film of monoclinic MgGeO3(110) on rhombohedral InGaZnO4(11-20) by r²SCAN+rVV10 => separation work 1.05 J/m^2, shortest nearest-neighbour distance across the interface 1.94 Å, interfacial dipole energy 0.429 eV
Fm-3m NiSi2(110) on F-43m ZnS(110) by r²SCAN+rVV10 (remark: this method failed a lab check: work of separation) => separation work 0.838 J/m^2
film of cubic AgBr(110) on orthorhombic perovskite LaCrO3(100) by r²SCAN+rVV10 with HSE06 band edges => E_v(film) - E_v(substrate) -0.310 eV, E_c(film) - E_c(substrate) -2.77 eV
Fm-3m Ir(100) on Fm-3m SnF3(100) by r²SCAN+rVV10 => shortest nearest-neighbour distance across the interface 2.15 Å, interfacial dipole energy -1.34 eV
film of B1 MgO(100) on tetragonal TlSe(211) by r²SCAN+rVV10 with HSE06 band edges => E_v(film) - E_v(substrate) -2.17 eV, E_c(film) - E_c(substrate) 4.00 eV
film of D88 Ti5Si3(10-10) on monoclinic ZrS3(001) by r²SCAN+rVV10 (remark: this method failed a lab check: work of separation) => separation work 3.57 J/m^2
film of cubic CaO(100) on tetragonal SnO2(100) by r²SCAN+rVV10 => separation work 0.525 J/m^2, shortest nearest-neighbour distance across the interface 2.61 Å, interfacial dipole energy -1.54 eV
film of cubic Na2Se(111) on cubic SrCl2(111) by r²SCAN+rVV10 with HSE06 band edges => E_v(film) - E_v(substrate) 2.27 eV, E_c(film) - E_c(substrate) -1.43 eV
P63/mmc Ho(10-10) on Fm-3m MgO(100), fit 2 by r²SCAN+rVV10 with HSE06 band edges (remark: this method failed a lab check: a barrier's change between two metals on one substrate; 4f levels left out) => n-SBH 1.82 eV, p-SBH 4.88 eV
Fm-3m RbCl(100) on I4/mmm Rb2CaH4(001) by r²SCAN+rVV10 => separation work 0.372 J/m^2, shortest nearest-neighbour distance across the interface 2.98 Å, interfacial dipole energy 0.567 eV
film of tetragonal PrOBr(001) on cubic ZnGa2O4(100) by r²SCAN+rVV10 => shortest nearest-neighbour distance across the interface 2.40 Å, interfacial dipole energy -0.103 eV
film of TiSi2(111) (Fddd) on tetragonal TeO2(101) by r²SCAN+rVV10 (remark: this method failed a lab check: work of separation) => separation work 1.34 J/m^2
orthorhombic GaLaO3 by r2SCAN meta-GGA => calculated band gap 4.39 eV; vs measured: band gap = 4.4 eV (orthorhombic perovskite)
ReTa3Zr2 [No. 194] by r2SCAN meta-GGA => ρ 12.93 g/cm^3, cohesive energy (E_coh) 7.34 eV atom⁻¹, DOS at the Fermi level 1.066 per eV per atom
Fm-3m SrF2(111) on P4/n SrBr2(110) by r²SCAN+rVV10 => separation work 0.443 J/m^2, shortest nearest-neighbour distance across the interface 2.34 Å, interfacial dipole energy -1.11 eV
PtSn3O8 [P2/m] by r2SCAN meta-GGA => cell volume per atom 11.8 Å3/atom
film of cubic LiCl(100) on hexagonal ZnO(10-10) by r²SCAN+rVV10 => separation work 0.700 J/m^2, shortest nearest-neighbour distance across the interface 1.91 Å, interfacial dipole energy -0.253 eV
Pt/Ga2AsSb(110) stack by r²SCAN with HSE06 band edges (remark: this method failed a lab check: a barrier's change between two contacts on one III–V crystal; this method failed a lab check: a barrier's change between two nitrides or other such compounds on Si or Ge) => n-SBH 0.165 eV, p-SBH 0.247 eV
film of ε-Ni3N(10-11) on cubic AlSb(110) by r²SCAN+rVV10 (remark: this method failed a lab check: work of separation) => separation work 2.83 J/m^2
film of monoclinic NbAs2(20-1) on tetragonal Si3Ge(210) [diamond structure (310)] by r²SCAN+rVV10 (remark: this method failed a lab check: work of separation) => separation work 1.81 J/m^2
film of TaN(10-11) (P-62m) on cubic BeSe(110) by r²SCAN+rVV10 (remark: this method failed a lab check: work of separation) => separation work 1.04 J/m^2
SiH/BiBrTe bilayer by r²SCAN+rVV10 with HSE06 band edges => E_c(top layer) - E_c(bottom layer) 1.85 eV
RuO2/Ga2AsSb(001) stack by r2SCAN meta-GGA => interfacial energy -1.87 J/m^2
film of cubic CaF2(111) on orthorhombic YF3(101) by r²SCAN+rVV10 with HSE06 band edges => E_v(film) - E_v(substrate) 0.739 eV, E_c(film) - E_c(substrate) -0.0821 eV
Al-terminated 211 MAX-structured Nb2AlC(0001)/Cr(110) interface by r²SCAN+rVV10 => ideal work of separation (W_sep) 3.77 J/m^2, W_adh (upper limit 2 × metal surface energy) 3.77 J/m^2, equilibrium wetting angle θ_eq 78.2 degrees, interfacial distance 2.15 Å
film of β-MoTe2(001) on hexagonal AlN(11-20), coincidence cell 3 by r²SCAN+rVV10 (remark: this method failed a lab check: work of separation) => separation work 0.356 J/m^2
film of rhombohedral Al2O3(0001) on cubic InAs(111)A by r²SCAN+rVV10 with HSE06 band edges => E_v(film) - E_v(substrate) -4.36 eV, E_c(film) - E_c(substrate) 3.54 eV
Zr3MgN [No. 221] by BEEF-vdW => formation energy from the elements -0.69 eV atom⁻¹
CdCaAsF [No. 129] by HSE06 with spin-orbit coupling where it matters, averaged at 300 K, over all directions => HSE06 mean hole effective mass m_h* 0.60 mₑ
film of tetragonal FePd(100) on tetragonal ZnGeP2(110) by r²SCAN+rVV10 => shortest nearest-neighbour distance across the interface 2.25 Å, interfacial dipole energy -0.827 eV
Fm-3m NaCl(110) on Pnma CaSnO3(100), fit 2 by r²SCAN+rVV10 with HSE06 band edges => E_v(film) - E_v(substrate) -1.16 eV, E_c(film) - E_c(substrate) 1.32 eV
TiAl5O9 [No. 2] by r2SCAN meta-GGA => magnetic moment 0.00 μB/atom